Calculated properties

According to PBE, hexagonal Cr2PSb (P-6m2, hexagonal) (remark: not the ground state) has an electronic density of states near the Fermi level (within about 0.2 eV) of 0.755 states/eV per atom, an average electron speed at the Fermi level of 2.646 10⁵ m/s, an electron spin polarization in an energy window around EF of 15.53 % and a largest atomic spin magnetic moment of 2.337 μ_B.
According to r²SCAN+D3(BJ), AlB3N4 (Imm2) (at 1.5 GPa) has a lattice parameter along the a axis of 2.617 angstrom, a b-axis lattice constant of 26.44 angstrom, a lattice parameter c of 4.467 angstrom, a crystal density of 2.480 g/cm3, a ⟨dNN⟩ of 1.493 angstrom and a minimum first-shell distance around B of 1.398 angstrom.
At the PBEsol level, orthorhombic GeSi3Sn2 (Imm2, orthorhombic) (+2% uniaxial strain parallel to [010]) shows a mean atomic volume of 25.2 A^3/atom.
At the revPBE+D3(BJ) level, trigonal BLiSe2 (P3m1, trigonal) (under biaxial strain of -1.5% in the (0001) plane) shows a mean atomic volume of 16.9 A^3/atom.